At the ωB97M-V//ωB97X-D3(BJ) level, the gas-phase EI fragmentation pathway SeOF2 + e⁻ → SeOF + F⁺ + 2e⁻ (remark: not checked against measurements) shows a thermodynamic threshold (T = 0 K) of 21.11 eV.

According to r²SCAN-D4//ωB97X-D3(BJ), the gas-phase dissociative ionization e⁻ + FeH(CO)3 → FeH(CO)2 + CO⁺ + 2 e⁻ (remark: not checked against measurements; a ground state's spin is unsure) has a thermodynamic threshold (T = 0 K) of 16.08 eV.

According to r²SCAN-D4//ωB97X-D3(BJ), the gas-phase dissociative electron attachment e⁻ + Al(EtCp)Me2 → AlMe2⁻ + EtCp (remark: not checked against measurements) has a thermodynamic threshold (T = 0 K) of 2.45 eV.

According to ωB97M-V//ωB97X-D3(BJ), the ionizing electron–V(SH)3 collision in the gas phase that yields the V(SH)2 cation, a neutral SH fragment and 2 free electrons (remark: not checked against measurements) has a thermodynamic threshold (T = 0 K) of 10.83 eV.